First-principles data

HSE06 (partly with r2SCAN force constants) + T-matrix and Boltzmann transport run on zinc-blende aluminum arsenide, Fe_Al defect, charge state -1, 4 unpaired electrons, free-carrier scattering neglected (remark: the same calculation in r2SCAN missed its lab check on dopants that give free carriers; the defect's scattering is probably a little low; leaves out scattering by the defect's spin or reorientation) finished: κ_lat(300 K) at a defect concentration of 1×10¹⁷ cm⁻³ = 99.9 W/(m·K), κph (T = 300 K, n_def = 1 × 10¹⁸ cm⁻³) = 97.8 W/(m·K), κ_lat(300 K) at a defect concentration of 1×10¹⁹ cm⁻³ = 83.7 W/(m·K), κ_latt(300 K) at a defect concentration of 1×10²⁰ cm⁻³ = 47.0 W/(m·K), phononic thermal conductivity at 300 K with 1 × 10²¹ defects per cubic centimetre = 18.6 W/(m·K)
PBEsol run on Bi₂PdO₄ (space group I4cm), geometry optimized at the r²SCAN level (remark: it has a gap, or nearly one, in some functional, so may be no metal) finished: a-axis ρ₀λ figure of merit in the constant-mean-free-path approximation = 56.7 ×10⁻¹⁶ Ω m², ρ₀λ product along c (constant mean free path approximation) = 47.8 ×10⁻¹⁶ Ω m², ρ0λ from the directionally averaged conductivity in the constant-mean-free-path approximation = 53.4 ×10⁻¹⁶ Ω m²
binary-encounter-Bethe (BEB) theory on Hartree-Fock orbitals with an ωB97M-V threshold run on gaseous BMe3(NMe3), name: trimethyl(trimethylamine)boron (remark: not checked against measurements) finished: total electron-impact ionization cross section at 10 eV = 0.195 Å², total electron-impact ionization cross section at 12 eV = 0.848 Å², total electron-impact ionization cross section at 15 eV = 2.57 Å², total electron-impact ionization cross section at 20 eV = 7.33 Å², total electron-impact ionization cross section at 30 eV = 14.5 Å², total electron-impact ionization cross section at 50 eV = 20.5 Å²
scalar-relativistic MP2 run on Cr–Y pair (neutral atoms, isolated), spin-polarized (unrestricted), lowest state found (remark: unlike r2SCAN's) finished: net number of unpaired electrons at 1.8 Å = 1, net number of unpaired electrons at 2.2 Å = 5
rev-vdW-DF2 run on adsorbed MoBr₄ on β-phase Mo₂N(001) with a mixed Mo–N termination (remark: this method missed its lab check) finished: adsorption energy ΔE_ads (exothermic negative) = -6.08 eV, formation energy (reference species: Mo(s), HBr(g), H₂(g)) = -6.90 eV
r2SCAN + Boltzmann transport with a constant relaxation time run on BaPt2 (space group Fd-3m), r2SCAN structure (remark: this method missed its lab check on Hall coefficients for a constant mean free path; the mean Hall coefficient's sign depends on the scattering that is assumed) finished: low-field Hall coefficient R0 at T = 295 K = 2.17 ×10⁻¹⁰ m³/C
HSE06 on r2SCAN+rVV10 geometries run on 6-layer stack of BN in Ab Bc Ab Bc Ab Bc stacking, anion positions in capital letters, lowest atomic plane first (remark: not checked against measurements) finished: K-point valence band edge referenced to the upper vacuum level = -6.513 eV, layer 1 contribution to the VBM (layers counted from the bottom) = 97 %, layer 2 contribution to the VBM (layers counted from the bottom) = 0.00 %, layer 3 contribution to the VBM (layers counted from the bottom) = 3 %, layer 4 contribution to the VBM (layers counted from the bottom) = 0.00 %, layer 5 contribution to the VBM (layers counted from the bottom) = 0.00 %
PBEsol run on AlN(10-10), with one NH2 on each top Al and one H on each top N, band of the bend of NH bonded to Al and Si (mixed with the Al-N stretch of NH bonded to Al and Si; symmetric Si-C stretch of CH3 bonded to Si; the lower in wavenumber of 2 such; one mode per cell) at the reacting site after the step N-H* + SiMe3(NMe2) → N-SiMe3* + HNMe2, 0.9 nm² cell (remark: not checked against measurements; the product may have lower forms; less sure, as it couples to atoms that were held; rough, from few k-points) finished: absolute IR intensity A per cell (E ∥ surface, both directions summed) = 84 km/mol
PBE0-D3(BJ)//ωB97X-D3(BJ) run on gas-phase dissociative electron attachment e⁻ + Ru(allyl)Br → Ru(allyl) + Br⁻ (remark: not checked against measurements) finished: thermochemical threshold Eth(0 K) = 0.43 eV
ωB97M-V//ωB97X-D3(BJ) run on gas-phase electron-impact dissociative ionization e + PS₂ → PS⁺ + S + 2e (remark: not checked against measurements) finished: thermochemical threshold Eth(0 K) = 10.97 eV
r²SCAN run on amorphous InGaZnO4, Ga atom (bonded to 4 O; 3.95 Å from the defect) at an O vacancy holding one H (charge +1; as H on metal; the missing O was bonded to 1 Ga and 2 Zn; nearest metals Zn at 1.9 Å, Zn at 2.1 Å, Ga at 2.1 Å, Zn at 2.8 Å and In at 3.3 Å) (remark: not checked against measurements; a learned potential made the glass; includes a lasting rearrangement of the glass; without the cell's charged background, about 0.2 eV higher per unit of positive charge; with the core hole its sign may differ) finished: Ga 1s BE shift (initial state only) vs. mean Ga BE of the defect-free film = -0.15 eV, initial-state Ga 1s core-level shift (CLS) from the same atom's binding energy in the pristine structure = -0.38 eV
r2SCAN+rVV10 run on freestanding HfO₂ membrane with (110) faces and 8 cation layers, derived from the polar oIII polymorph (Pca2_1), c-axis polarization, 3 NH₃ added to each side of the slab, in-plane cell area 36 Å² (remark: not checked against measurements) finished: mean interplanar spacing of cation planes 1 and 2 over both film surfaces, indexed from each surface inwards = 1.479 angstrom, mean interplanar spacing of cation planes 2 and 3 over both film surfaces, indexed from each surface inwards = 2.091 angstrom, mean interplanar spacing of cation planes 3 and 4 over both film surfaces, indexed from each surface inwards = 1.547 angstrom, mean interplanar spacing of cation planes 4 and 5 over both film surfaces, indexed from each surface inwards = 2.065 angstrom
r²SCAN run on fluorite PtAl2(110) with one adsorbed Cl atom per cell, 148 Å² surface cell (remark: not checked against measurements) finished: fraction of reflected electrons with conserved in-plane wavevector = 0.87, interband reflection probability of electrons = 0.24
transition-state theory on ωB97M-V//r2SCAN+rVV10 run on hydroxylated monoclinic ZrO₂(1̄11) with 4.5 bridging OH nm⁻², bis(ethylcyclopentadienyl)ruthenium adsorbed on a full inhibitor layer of butylphosphonic acid (bound by BuPO3H2 + OH* → PC4H10O3* + H2O; 4.5 per nm²), less one molecule per cell,, cell footprint 1.33 nm², gas pressure set to 10 Pa (remark: not checked against measurements; the reference layer relaxed to a lower form; with estimated vibrations) finished: log10 of the equilibrium fractional coverage by the intact molecule at 250 °C, ignoring reactions = -4.4
r2SCAN+rVV10 run on densified a-SiO₂, one NH3 molecule, at the transition state in the bottleneck of one simulation cell, within a ring of 10 Si and 10 O, centered 1.52 Å from the nearest atom of the unperturbed glass, shortest contact H···O 1.79 Å (remark: the glass is a bond-switching model; one of the path's saddles is unconfirmed, so the barrier may be too low; a lower path may be missing) finished: guest harm. vib. freq. (7th highest, glass fixed) = 870 1/cm, guest harm. vib. freq. (8th highest, glass fixed) = 800 1/cm, guest harm. vib. freq. (9th highest, glass fixed) = 640 1/cm, guest harm. vib. freq. (10th highest, glass fixed) = 360 1/cm, guest harm. vib. freq. (11th highest, glass fixed) = 210 1/cm
PBEsol on r2SCAN+rVV10 geometries run on La on the Zr sublattice paired with a missing O atom at the 180° ferroelectric domain wall on (010) in polar orthorhombic (Pca2₁) ZrO₂, X2^- mode changes sign across the DW, polar layers unshifted (locally Pbca), q = +1, pair at (0, 0, 0) and (-0.25, -0.25, -0.25) in the nonpolar reference cell, O_3c site, 1 pair/54 Å² of DW (remark: not checked against measurements; the defect changes its form as the wall passes; uncorrected for its images' field, which can attract the wall) finished: magnitude of the energy change of the defect from one domain to the other = 1.166 eV
r²SCAN run on amorphous In-Ga-Zn oxide (In:Ga:Zn = 2:1:1), O atom (bonded to 4 In at 2.15 to 2.27 Å), defect-free, quenched sample 3 (remark: such values missed their lab check; a learned potential made the glass; the sign means little, as η is near 1) finished: NQCC C_Q for ¹⁷O = 1.74 MHz, quadrupolar asymmetry parameter ηQ = 0.96
ωB97M-V//ωB97X-D3(BJ) run on product complex of the gas-phase silylation WH2Cp2 + SiH4 → WH2(SiH3)Cp + CpH, calculated as a singlet (remark: not checked against measurements; strong spin-orbit coupling is left out) finished: 298 K enthalpy referenced to the isolated reactants = -5.0 kJ mol⁻¹
ωB97M-V//ωB97X-D3(BJ) run on reaction RhCl₂(OH)(g) → RhCl(OH)(g) + Cl(g) (remark: not checked against measurements; a ground state's spin is unsure) finished: bond cleavage energy at 0 K = 2.24 eV
ωB97M-V//ωB97X-D3(BJ) run on gas-phase dissociation AlMe2(CH2SiMe3)⁺ → AlMe(CH2SiMe3) + CH3⁺ (remark: not checked against measurements) finished: dissociation energy at 0 K = 5.18 eV
r2SCAN-D4//ωB97X-D3(BJ) run on the gas-phase dissociative ionization e⁻ + YFCl2 → YFCl + Cl⁺ + 2 e⁻ (remark: not checked against measurements) finished: thermochemical threshold Eth(0 K) = 18.32 eV
transition-state theory on rev-vdW-DF2//r2SCAN+rVV10 run on bare Cu(111), reaction RuO4 → RuO3* + O* at a full inhibitor layer of acetic acid (bound by AcOH → C2H3O2* + ½ H2; 6.7 per nm²), less one molecule per cell,, 1.48 nm² cell, gas at 10 Pa (remark: not checked against measurements; the inhibitors move aside, over an unknown barrier; with estimated vibrations) finished: kB T² d ln k/dT for the reaction from the adsorbed state at 250 °C = 1.21 eV, log10[k(250 °C)/s⁻¹] for the adsorbed precursor state reacting = 1.5, log10(k_rev/s⁻¹) at 250 °C = 11.7, log₁₀ of the forward reaction rate per surface site (s⁻¹) at 250 °C, back reaction ignored = 1.5
r²SCAN run on bixbyite indium oxide, Si_In-Hᵢ complex, charge +2, C1 symmetry, local vibrational mode: the 4th highest of 7, mainly a stretch of O-Si (remark: its lab check passed, but had no case like this) finished: change in harmonic wavenumber when the defect's silicon-28 atom is replaced by silicon-30 = -9.6 1/cm, ¹⁶O → ¹⁸O isotope shift of the harmonic frequency for an O atom 1.67 Å from the defect Si atom = -24.8 1/cm
RPBE run on Ti segregated to the Σ11 (113)[11̄0] symmetric tilt GB in face-centred cubic Ir, solute coverage 1.17 atoms/nm² (remark: the same calculation in r2SCAN missed its lab check; the solute's site lies off the boundary plane) finished: E_seg at the most stable site (reference: most stable site in bulk Ir, negative = bound) = 0.00 eV